Simulation summary

compound; case; functional; remark; result
α-cristobalite SiO2(101) with 4.9 single silanols per nm²; "reaction O-Sn(iPr)(NMe2)2* + H2O → O-Sn(iPr)(NMe2)(OH)* + HNMe2 (co-reactant's ligand exchange; following O-H* + Sn(iPr)(NMe2)3 → O-Sn(iPr)(NMe2)2* + HNMe2; the grafted Sn is bonded to one O of the surface), 1.63 nm² cell"; transition-state theory on RPBE//r2SCAN+rVV10; r2SCAN+rVV10 missed its lab check on barriers; "log10 of the number of barrier crossings per second per free site from the gas at 1 Torr and 300 °C 1.7; log10 of the number of barrier crossings per second per free site from the gas at 1 Torr and 400 °C 1.7; log10(kf/s⁻¹) at 100 °C starting from the adsorbed pre-reaction complex 9.3; log10(kf/s⁻¹) at 200 °C starting from the adsorbed pre-reaction complex 10.0; log10(kf/s⁻¹) at 300 °C starting from the adsorbed pre-reaction complex 10.4; log10(kf/s⁻¹) at 400 °C starting from the adsorbed pre-reaction complex 10.6"
Si(110):H (1 H per top Si); etch step Cl2(g) → Cl (on a further Si) + Cl (on the site's own Si and its neighbour Si), with the surface's Si-Si and Si-Si parted (the first reaction of Cl2 near the Si-Si back bond of (*Si)(*SiH)2SiCl), supercell cross-section 1.25 nm²; transition-state theory on rev-vdW-DF2//r2SCAN+rVV10; "r2SCAN+rVV10 missed its lab check on barriers; a lower path may exist; another bond may react more easily"; "decadic logarithm of the barrier-crossing frequency per vacant site in s⁻¹ from the gas at 1 Torr and 25 °C -3.3; decadic logarithm of the barrier-crossing frequency per vacant site in s⁻¹ from the gas at 1 Torr and 250 °C -0.7; decadic logarithm of the barrier-crossing frequency per vacant site in s⁻¹ from the gas at 1 Torr and 600 °C 0.8; log₁₀[k(25 °C)/s⁻¹] for reaction from the adsorbed complex 3.1; log₁₀[k(250 °C)/s⁻¹] for reaction from the adsorbed complex 7.0"